Calculated properties

## acetone adsorbed on Mo(110), with half a layer of O in threefold hollows (2×1), molecular adsorption, coverage 0.89 nm⁻²
rev-vdW-DF2 results
shortest O_ads–Mo_surf bond distance: 2.18 Å

## Sb_Pt defect 4.6 Å below the Pt(111) surface
BEEF-vdW on rescaled rev-vdW-DF2 geometries results
remark: the same calculation in rev-vdW-DF2 missed its lab check on pure metals
energy change on replacing one platinum atom with antimony drawn from gaseous SbH3 less 3/2 H2, the removed atom going to solid platinum: -2.12 eV

## gaseous Nb(NEt2)2, name: bis(diethylamido)niobium
binary-encounter-Bethe (BEB) theory on Hartree-Fock orbitals with an ωB97M-V threshold results
remark: not checked against measurements; Hartree-Fock's electronic state may differ from DFT's
electron-impact total ionization cross section (TICS) at 50 eV: 29.8 Å²
electron-impact total ionization cross section (TICS) at 70 eV: 31.5 Å²
electron-impact total ionization cross section (TICS) at 100 eV: 30.6 Å²
electron-impact total ionization cross section (TICS) at 200 eV: 24.2 Å²
electron-impact total ionization cross section (TICS) at 500 eV: 14.2 Å²
electron-impact total ionization cross section (TICS) at 1000 eV: 8.58 Å²

## α-aluminium oxide, P at the Al position (P_Al), charge -1, spin 1/2, about C3 symmetry, nucleus: O with 3 Al at 1.78 to 1.88 Å, 2.62 Å from the atom with the most spin, mean of 3 alike
DD-PBE0 on HSE06 geometries results
¹⁷O hyperfine coupling (Axx + Ayy + Azz)/3: -18.6 MHz
¹⁷O dipolar hyperfine coupling T (A∥ = a_iso + 2T): -4.23 MHz
nuclear quadrupole coupling constant of ¹⁷O: 3.10 MHz
net unpaired spin inside the atomic Voronoi polyhedron: 0.029 electrons

## pristine (001) facet of monoclinic-phase HfO2, ordered monolayer of the carboxylic acid C5H10O2 (R-COOH → RCOO* + H*, R = butyl, H* on a surface anion)
rev-vdW-DF2 results
remark: this kind of calculation missed its lab check; at one density or more, includes a rearrangement of the surface
grafting density that minimizes the energy per molecule (candidates 2.53 and 3.79): 2.53 molecules/nm²

## monoclinic Hf7P4 [C2/m]
rev-vdW-DF2 results
d_min(Hf-Hf): 3.007 Å
shortest hafnium-phosphorus distance: 2.557 Å

## 1.56 at.% Te-substituted Ge (Fd-3m, impurity density 6.8×10²⁰ cm⁻³), periodic charge-neutral doping, pristine r2SCAN lattice constants, SOC not included, using the L-valley conduction band edge
r²SCAN results
remark: not checked against measurements
Γ-valley offset from the conduction band edge in the undoped material: -0.062 eV
change in Γ-valley energy upon doping, measured from the conduction band edge: 0.035 eV
energy separation of the Δ valley at 0.81 ΓX from the conduction band edge in the undoped material: 0.346 eV
energy shift upon doping of the conduction valley at 0.81 of the Γ–X distance, measured from the band edge: -0.082 eV

## the gas-phase ion-pair formation e⁻ + GaCl(AsH3) → Ga(AsH3)⁺ + Cl⁻ + e⁻
CCSD(T)//ωB97X-D3(BJ) results
remark: not checked against measurements
0 K thermochemical threshold energy: 6.55 eV

## gas-phase reaction BMe3(SMe2) → BMe3 + Me2S
ωB97M(2)//PBE0-D3(BJ) results
remark: this method missed its lab check
bond-breaking enthalpy at 298 K: 33.8 kJ mol⁻¹

## amorphous InGaZnO4 (cooled at 270 K/ps), Zn atom (bonded to 4 O; 3.61 Å from the defect) at an O vacancy (charge +2; the missing O was bonded to 1 In and 2 Ga; nearest metals Ga at 1.6 Å, Ga at 2.1 Å, In at 2.3 Å, In at 3.3 Å and Zn at 3.6 Å)
r²SCAN results
remark: not checked against measurements; a learned potential made the glass; includes a lasting rearrangement of the glass; without the cell's charged background, about 0.2 eV higher per unit of positive charge; with the core hole its sign may differ
initial-state chemical shift of the Zn 1s binding energy from its mean in the defect-free film: 0.15 eV
change in the atom's initial-state Zn 1s binding energy on introducing the defect: 0.53 eV

## amorphous SiO2 with 4.1 OH per nm², H2 adsorbed on a full inhibitor layer of ethanol (bound by EtOH + OH* → C2H5O* + H2O; 3.4 per nm²), 1.45 nm² cell
r2SCAN+rVV10 results
remark: one patch of a glass that a learned potential made; the slab has a lower form
adsorption-induced dipole moment per cell, positive if its positive end points away from the surface: -0.03 e Å
zero-point energy (ZPE) contribution to the adsorption energy: 0.04 eV
adsorption entropy ΔS_ads at 250 °C and 1 bar, harmonic approximation: -63 J/(mol K)

## a-Si3N4 slab terminated by NH2 (4.3 nm⁻²) and NH (4.3 nm⁻²), TaCl5 adsorbed, cell footprint 1.16 nm²
HSE06-D3(BJ)//r2SCAN+rVV10 results
remark: not checked against measurements; includes a surface proton's move; one patch of a glass that a learned potential made; the slab has a lower form
non-dissociative adsorption energy (negative if bound): -2.29 eV

## clean Ru(0001), surface Ru atom (bonded to H and 9 Ru; level with the adsorbate-free surface's top heavy atom; one of 2 alike) beside reacted PhSH (split into C6H5S (on Ru) and H (on Ru)), coverage 0.99 × 10¹⁴ cm⁻²
RPBE ΔSCF on r2SCAN+rVV10 geometries results
remark: its lab check passed, but had no case like this; other products may be lower
Ru 3d5/2 XPS peak position on a Fermi-referenced binding-energy scale calibrated with one measured line: 279.60 eV
Ru 3d5/2 BE shift from the substrate signal: -0.40 eV

## hexagonal Pt3Tl2 [P63/mmc], structure optimized with r2SCAN
r²SCAN results
average carrier speed at the Fermi level: 5.71 ×10⁵ m/s

## clean (100) surface of silicon with p(2×2) ordering of buckled dimers, C atom (bonded to 3 H and N; one of 6 alike) of intact adsorbed ZrCp(NMe2)3, coverage 0.85 × 10¹⁴ cm⁻²
HSE06 ΔSCF on r2SCAN+rVV10 geometries results
remark: not checked against measurements; partly dissociated, with a bond stretched by over 18%
C 1s binding energy shift with respect to C bound to 3 H and one N in gas-phase CpZr(NMe2)3: 0.46 eV

## SiClI* on Co/Si-terminated CoSi(100)
RPBE//rev-vdW-DF2 results
remark: the same calculation in rev-vdW-DF2 missed its lab check
E_form using HCl, SiH4, HI and H2 gases as references: -1.99 eV

## product complex of the gas-phase ligand exchange Sc(N(CH3)2)3 + AlH3 → ScH(N(CH3)2)2 + AlH2(N(CH3)2), spin-zero state
ωB97X-D3(BJ) results
Al–N distance (bond formed in the reaction): 1.94 Å
Mayer bond order of the Al–N bond formed in the reaction: 0.64

## Hf0.5Zr0.5O2:Ce (Pca2₁, Ce on 6.25% of cation sites), 0% biaxially strained (111) film, disorder represented by a single Hf15Zr15Ce2O64 SQS, concerted polarization flip via Pbcm as the oxygens pass between cations from one side of their plane to the other
r²SCAN results
remark: the same calculation in r2SCAN+rVV10 missed its lab check; real films switch at far lower fields
ideal coercive field from the steepest point of the switching energy profile, forward: 16.0 MV/cm
backward intrinsic coercive field (maximum-slope estimate from the switching path): 16.2 MV/cm

## free-standing (110) film of 8 cation layers cut from zinc blende (F-43m) ZnO, indices in the a, b, c = 4.5, 4.5, 4.5 Å setting, adsorbate-free
r2SCAN+rVV10 results
remark: not checked against measurements; the k-mesh can miss a band edge
bulk-referenced electron affinity (average of the two surfaces): 5.15 eV

## HF-promoted Si–O hydrolysis in water of Si(CH3)(OH)2-OSiH3 (a cluster model of low-k organosilicate glass), adduct-free direct pathway, 1 M etchant, 3 added explicit waters
LC-ωPBE-D3(BJ)/SMD//B3LYP-D4 results
remark: this method missed its lab check
Gibbs free energy of activation ΔG‡ at 25 °C for the greatest climb from the reactants or any previously reached minimum: 94.3 kJ mol⁻¹
log10(k_Eyring/s⁻¹) per bond at 25 °C with 1 mol/L etchant: -3.7

## gas-phase reaction Hf(CH3O)(MeCp)2(CH3) + Si(NH2)4 → Hf(CH3O)(MeCp)2(NH2) + Si(CH3)(NH2)3, second reactant: a molecular model of an amino group; surface modeled: silicon nitride
ωB97M-V//ωB97X-D3(BJ) results
remark: not checked against measurements
ΔHr(T = 298 K): -17.5 kJ mol⁻¹
ΔrG(100 °C, 1 bar): -24.9 kJ mol⁻¹
ΔrG(200 °C, 1 bar): -27.1 kJ mol⁻¹
ΔrG(300 °C, 1 bar): -29.4 kJ mol⁻¹
ΔrG(400 °C, 1 bar): -31.6 kJ mol⁻¹

## isolated neutral Kr–Re diatomic system, lowest electronic state found, head-on collision, vs. center-of-mass energy
scalar-relativistic MP2 results
remark: not checked against measurements
closest-approach distance at 300 eV: 0.935 Å
closest-approach distance at 1000 eV: 0.689 Å

## outward migration of nitrogen at Ir(111), 1.7 N atoms/nm², from the most stable subsurface site within 2.15 Å of the surface to the most stable surface site
rev-vdW-DF2 + harmonic transition-state theory results
log10 of the rate coefficient in 1/s at 200 °C: 11.9
log10 of the rate coefficient in 1/s at 300 °C: 12.1
log10 of the rate coefficient in 1/s at 400 °C: 12.2

## orthorhombic disilicon dinitride oxide (Si2N2O) [Cmc21], Fe at the Si position (Fe_Si), charge +1, spin 3/2, about C1 symmetry, nucleus: N with 2 Si at 1.76 to 1.77 Å and 1 Fe at 1.79 Å, 1.79 Å from the atom with the most spin
r2SCAN on HSE06 geometries results
remark: the ground state is unsure; in a test radical the isotropic part was over 25% off the all-electron value
¹⁴N isotropic hyperfine coupling constant: 1.38 MHz
nitrogen-14 anisotropic hyperfine parameter (A∥ − a)/2: -2.61 MHz

## gaseous SeF5, name: selenium pentafluoride
ωB97X-D3(BJ) results
minimum Se–F distance between central atom and ligand: 1.675 Å
longest center-to-ligand Se–F distance: 1.743 Å
minimum F-Se-F angle: 90 °
max. bond angle F-Se-F: 178 °

## O vacancy near the interface of monoclinic-phase HfO2(001) on an amorphous SiO2 layer, 2.5 Å from interface 1 on the m-HfO2 side, 4-fold Hf-coordinated site
HISS results
remark: one site in one model; shallow levels aren't counted
equilibrium defect charge state for EF at the monoclinic HfO2 VBM: 2 e
defect charge state favoured when the Fermi level sits at the conduction-band minimum of m-HfO2: -2 e

## Lu-doped m-Hf0.5Zr0.5O2 (P21/c), 18.8 cat% Lu, with 4.69% compensating O vacancies, stress-free, Hf13Zr13Lu6O61 SQS supercell, one configuration
PBEsol results
direction-averaged clamped-strain static permittivity: 18.7
minimum principal value of the static relative permittivity tensor at fixed strain: 16.6
intermediate principal value of the clamped static dielectric tensor: 18.9
highest principal static k value at fixed strain: 20.5

## BaZnPb [P63/mmc], r2SCAN structure
HSE06 results
remark: its Fermi surface is small, so slight doping could change this greatly
ballistic-limit conductance per cross-sectional area, current crossing the (0001) plane: 0.0243 ×10¹⁵ S/m²
ballistic-limit conductance per cross-sectional area, current crossing the (10-10) plane: 0.0461 ×10¹⁵ S/m²
ballistic-limit conductance per cross-sectional area, current crossing the (11-20) plane: 0.0467 ×10¹⁵ S/m²
ballistic-limit conductance per cross-sectional area, current crossing the (10-11) plane: 0.0440 ×10¹⁵ S/m²

## tin on gallium's site with extra fluorine near the interface of amorphous SiO2 on amorphous InGaZnO4, model 2, 6.3 angstroms inside the InGaZnO4 (amorphous) from interface 1
r²SCAN results
remark: one site in one model; includes a wider rearrangement of the stack; not checked against measurements
fluorine binding energy with respect to interstitial F 7.0 Å into amorphous InGaZnO4 (positive = bound), Fermi level at the valence-band maximum of amorphous InGaZnO4: 0.00 eV
energy to release F to an interstitial site 7.0 Å into amorphous InGaZnO4, Fermi level at mid-gap of amorphous InGaZnO4: 0.54 eV
E_bind (> 0 if bound) relative to interstitial F 7.0 Å into amorphous InGaZnO4, EF at CBM (a-InGaZnO4): 0.54 eV

## gas-phase protolysis Pt(CH3)2(cod) + N2H4 → Pt(NH2NH)(CH3)(cod) + CH4, cod: 1,5-cyclooctadiene
transition-state theory with Eckart tunneling on r2SCAN-D4//ωB97X-D3(BJ) results
remark: the same calculation in ωB97M-V missed its lab check on rates
log10(k∞/cm³ molecule⁻¹ s⁻¹) at 100 °C: -32.7
log10(k∞/cm³ molecule⁻¹ s⁻¹) at 200 °C: -29.2
log10(k∞/cm³ molecule⁻¹ s⁻¹) at 300 °C: -26.7
log10(k∞/cm³ molecule⁻¹ s⁻¹) at 400 °C: -24.9

## clean Cu(111), reaction [C6H4N3]* + Ru(EtCp)2 → EtCp* + [C6H4N3]Ru(EtCp)* (Ru(EtCp)2 = bis(ethylcyclopentadienyl)ruthenium) at a full inhibitor layer of benzotriazole (bound by benzotriazole → C6H4N3* + ½ H2; 4.7 per nm²), 1.48 nm² surface unit cell, gas-phase pressure of 10 Pa
transition-state theory on optB88-vdW//r2SCAN+rVV10 results
remark: not checked against measurements; a surface atom is drawn up, over an unknown barrier; from a constrained structure, not a true saddle; the final products' energy is unknown; with estimated vibrations
lg(r_net / s⁻¹) per site, competing pathways excluded, T = 150 °C: -63.8
lg(r_net / s⁻¹) per site, competing pathways excluded, T = 250 °C: -51.8
lg(r_net / s⁻¹) per site, competing pathways excluded, T = 350 °C: -43.5

## N(CH3)2 on the silicon-terminated PtSi(011) surface, Miller index referred to axes b < a < c
rev-vdW-DF2 results
smallest bond length between N of the adsorbate and Si of the surface: 1.72 Å
maximum C-H bond length within the adsorbate: 1.11 Å
C-N bond length of the adsorbed species: 1.46 Å